Computed values

[r²SCAN] Bi2SmO4Cl (space group #123), 300 K: κ_lat = 6.3 W/m-K, kL (no isotope scattering) = 6.3 W/m-K, lattice thermal conductivity at a crystallite size of 100 nm = 4.7 W/m-K, lattice thermal diffusivity (D_lat) = 3.0 mm²/s, isochoric heat capacity per unit volume = 2.07 MJ/(m³ K), heat-capacity-weighted phonon–phonon linewidth in per cent of frequency = 2.9
[r2SCAN+rVV10] Zn2TeSe (space group R3m), at 300 K: κ_lat = 12 W/m-K, kL (no isotope scattering) = 13 W/m-K, lattice thermal conductivity at a crystallite size of 100 nm = 6.0 W/m-K, lattice thermal diffusivity (D_lat) = 7.7 mm²/s, isochoric heat capacity per unit volume = 1.57 MJ/(m³ K), heat-capacity-weighted phonon–phonon linewidth in per cent of frequency = 1.1